GaAs (F-43m), Se on As's site at the As core of the Lomer edge dislocation, Burgers vector 1/2⟨110⟩, line along ⟨110⟩, glide plane (001), core structure: 5/7 ring, one defect per 16.0 Å of line by r2SCAN (remark: the crystal between the cell's cores is strongly sheared) → nearest-neighbor distance of Se in bulk, q = +1 2.56 angstrom, Löwdin partial charge of Se in the bulk for the +1 charge state 0.00 e